Si in bcc W (at the Σ3 (110) twist GB), substituting for W, 4.69 solute atoms per nm² by PBEsol+SOC + Landauer transport (remark: the same calculation in r2SCAN missed its lab check on pure metals' clean boundaries; the functionals differ widely on the added resistance; may not be converged) => ΔRA relative to the clean boundary 0.12 fΩ m², specific resistance 1.77 fΩ m², mean electron reflectivity 57.0 %, area-normalized Landauer conductance 0.3225 ×10¹⁵ S/m²
N at the Σ27 (115)[1-10] symmetric tilt grain boundary in fcc Cu, interstitial, 1.0 solute atoms per nm² by r²SCAN + Landauer transport (remark: this method missed its lab check on pure metals' clean boundaries; may depend on the cell's size; may not be converged; the boundary changed form in its last relaxation) => ΔRA relative to the clean boundary 0.159 fΩ m², specific resistance 0.281 fΩ m², mean electron reflectivity 24.1 %, area-normalized Landauer conductance 0.8573 ×10¹⁵ S/m²
N solute at the fcc Ir Σ3 (111)[11̄0] STGB (coherent twin), interstitial, 3.12 solute atoms per nm² by r²SCAN + Landauer transport (remark: this method missed its lab check on pure metals' clean boundaries; may not be converged) => ΔRA relative to the clean boundary 0.231 fΩ m², specific resistance 0.329 fΩ m², mean electron reflectivity 38.3 %, area-normalized Landauer conductance 1.165 ×10¹⁵ S/m²
Sn at the Σ9 (221)[11̄0] symmetric tilt grain boundary in fcc Rh, substituting for Rh, 2.31 solute atoms per nm² by LAK + Landauer transport (remark: the same calculation in r2SCAN missed its lab check on pure metals' clean boundaries; may not be converged) => ΔRA relative to the clean boundary 0.114 fΩ m², specific resistance 0.510 fΩ m², mean electron reflectivity 53.7 %, area-normalized Landauer conductance 1.053 ×10¹⁵ S/m²